Simulation summary

At the DFT-HSE06 level, BaNiS2O8 [R-3] shows a magnetic moment per atom of 0.17 μB per atom.
At the DFT-r2SCAN level, Cr$_{3}$Zn$_{3}$O$_{8}$ [R$\bar{3}$m] shows a magnetic moment per atom of 0.57 μB per atom.
According to DFT-HSE06, CrGaF$_{6}$ [P$\bar{3}$] has a magnetic moment per atom of 0.38 μB per atom.
At the optB88-vdW level, FePt$_{6}$Ni [P4/mmm] (+4.5% (001) biaxial strain) shows a magnetic moment per atom of 0.14 μB per atom.